Calculated properties

| formula | case | theory | remark | Rh 3d5/2 core-level binding energy (CLBE, Fermi-level reference, aligned to one measured peak) [eV] | ΔBE(Rh 3d5/2) vs. the substrate peak [eV] |
|---|---|---|---|---|---|
| pristine Rh(111) | surface Rh atom (bonded to H and 9 Rh; level with the adsorbate-free surface's top heavy atom; one of 6 alike) beside reacted SiH3(NiPr2) (split into C6H14NSi (on Rh) and 3 × H (on Rh)), coverage 1.01 × 10¹⁴ cm⁻² | PBEsol ΔSCF on r2SCAN+rVV10 geometries | its lab check passed, but had no case like this; other products may be lower | 306.81 | -0.40 |